Computed values

When gaseous NMe⁺ (doublet, rearranged, cation of: methylnitrogen) is calculated with ωB97X-D3(BJ), the N-C distance is 1.227 Å.